Computed values

compound & space group & functional & remark & mean density of states in a window of roughly ±0.2 eV centred on E$_{F}$ [states/eV per atom] \\
\hline
Be$_{5}$Hf & P6/mmm & GGA-PBEsol & - & 0.224 \\
Ca3Ag2 & P4/mbm & GGA-PBE & doubtful & 0.792 \\